Simulation summary

formula & space group & functional & mean atomic volume [A^3/atom] \\
\hline
La2LuAlO6 & R-3 & r2SCAN+D3(BJ) & 12.6 \\